Simulation summary

a free-standing (110) film of 12 cation layers cut from tetragonal (P42/nmc) Hf0.5Zr0.5O2, indexed on a 3.6 × 3.6 × 5.2 Å cell, Hf and Zr in alternate planes, bare
functional: r2SCAN on r2SCAN+rVV10 geometries
remark: not checked against measurements; it may have no barrier to the lower form; only metastable
magnitude of the vacuum-level step across the film: 0.01 eV